First-principles data

Task: estimate the HSE06 (partly with r2SCAN force constants) + T-matrix and Boltzmann transport result for an As-on-O substitution (As<sub>O</sub>) in B1 magnesium oxide (defects of charge -1, ignoring scattering from mobile carriers) (remark: the same calculation in r2SCAN missed its lab check on dopants that give free carriers; the defect's scattering is probably a little low).
Answer: lattice contribution to the thermal conductivity at room temperature with 1 × 10¹⁷ defects per cm³ 54.8 W/m·K, lattice thermal conductivity (LTC) with 1 × 10^18 defects/cm^3 at room temperature 54.4 W/m·K, κ<sub>lat</sub>(300 K) at a defect concentration of 1×10¹⁹ cm⁻³ 50.9 W/m·K, lattice heat conductivity for 1 × 10²⁰ defects per cubic centimetre at room temperature 36.1 W/m·K and lattice thermal conductivity at room temperature for a defect concentration of 1 × 10²¹ cm⁻³ 16.5 W/m·K

Task: estimate the ωB97M-V//ωB97X-D3(BJ) result for the gas-phase dissociative electron attachment e⁻ + SiMe(NCO) → SiMe⁻ + NCO (remark: not checked against measurements).
Answer: reaction threshold energy from thermochemistry at 0 K 4.16 eV